Calculated properties

Task: estimate the HSE06 ΔSCF on r²SCAN+rVV10 geometries result for an N atom (in F5H5HfN3W; bonded to 3 H and Hf; donating an H bond to F, donating an H bond to N) of the adsorbed product of the step Hf-N-H* + WF6 → Hf-N-WF5* + HF (earlier: HfCl4 binds at N-H and loses Cl as HCl, then NH3 replaces the grafted group's Cl with NH2, releasing HCl (three times)) on β-Si<sub>3</sub>N<sub>4</sub>(0001) surface with 6.0 NH<sub>2</sub> and 6.0 NH groups per nm² (adsorption density 0.67 nm⁻²) (remark: not checked against measurements; the product may have lower forms).
Answer: nitrogen 1s core-electron binding energy shift (ΔCEBE) from N bonded to 3 H in gaseous NH<sub>3</sub> -1.52 eV

Task: estimate the PBEsol ΔSCF on r²SCAN+rVV10 geometries result for an N atom (bonded to 2 C and Hf, and to Ga of the surface) of intact adsorbed Hf(NMe2)4 on amorphous InGaZnO<sub>4</sub> bearing 6.9 OH groups per square nanometer (adsorption density 0.86 nm⁻²) (remark: not checked against measurements; one small patch, and a learned potential made the glass; the surface is metastable, as it has a lower form).
Answer: N 1s core-level shift with respect to N bound to 2 C and Hf in gas-phase Hf(NMe2)4 0.39 eV

Q: What does PBEsol ΔSCF on HSE06 geometries give for an N atom (bonded to 3 Si at 1.70 to 1.73 Å; 3.8 Å into the amorphous Si3N4 from the interface) in a stack of Si<sub>3</sub>N<sub>4</sub> on (001) silicon (remark: atoms' shifts narrowly missed their lab check; one small model of the interface)?
A: The N 1s CLS vs. mean BE inside a-Si<sub>3</sub>N<sub>4</sub> is -0.38 eV, the initial-state component of the nitrogen 1s chemical shift from the mean peak position inside the amorphous Si<sub>3</sub>N<sub>4</sub> is -0.53 eV and the ΔBE(N 1s) from final-state screening (vs. a-Si<sub>3</sub>N<sub>4</sub> interior average) is 0.15 eV.

Q: What does PBEsol ΔSCF on r²SCAN+rVV10 geometries give for an N atom (in C12H33HfN4; bonded to H, 2 C and Hf; donating an H bond to O) of reacted Hf(NEtMe)4 (turned into C12H33HfN4 (with H from the slab, on O)) on α-SiO<sub>2</sub>(0001) (quartz) with 9.7 geminal Si–OH groups per nm² (adsorption density 0.70 nm⁻²) (remark: not checked against measurements; other products may be lower)?
A: The N 1s core-level shift relative to N bonded to 2 C and one Hf in gas-phase Hf(NEtMe)4 is 2.46 eV.